PBEsol on rescaled r2SCAN geometries gives a free-standing 1.3 nm thick (110) film of Al3Sc in Pm-3m (9 atomic layers, both faces Al-terminated, with 4.2 H atoms/nm² adsorbed in an ordered layer on the top face) (remark: not checked against measurements) a hydrogen adsorption energy ΔE_ads per adatom (referenced to ½ H2, negative if favorable, without zero-point correction) of -0.27 eV.